{"compound": "In3SnO6", "space_group": "R-3", "system": "compare: mixture", "method": "DFT-LDA", "theoretical E_g (LDA) [eV]": 0.00}
{"compound": "HgGa2O4", "space_group": "Fd-3m", "system": "compare: mixture", "method": "DFT-LDA", "theoretical E_g (LDA) [eV]": 0.79}